Calculated properties

At the r2SCAN+rVV10 level, the band of the up-and-down vibration of H bonded to three Mo (mixed with the in-plane vibration of H bonded to three Mo; 2 modes per cell) at the reacting site after the step H2 → H* + H* (H2 dissociates at a bond to H) on Mo(110) with a (2×1) half-layer of O in threefold hollows (supercell cross-section 1.1 nm²) (remark: such values missed their lab check in r2SCAN+rVV10; the product may have lower forms) shows a harmonic band position averaged over modes with intensities as weights of 1340 cm^-1 and a harmonic wavenumber with deuterium substituted for hydrogen of 948 cm^-1.
At the ωB97X-D3(BJ) level, the gas-phase protolysis Cu(dmap)2 + N2H4 → Cu(NH2NH)(dmap) + Hdmap (Hdmap: 1-dimethylamino-2-propanol, dmap: 1-dimethylamino-2-propoxide) shows an entropy of activation at 298 K and 1 bar (doublet pathway, from separated reactants) of -180.0 J/(mol K) and a zero-point vibrational energy contribution to the enthalpy of activation from separated reactants along the doublet path of -4.5 kJ mol⁻¹.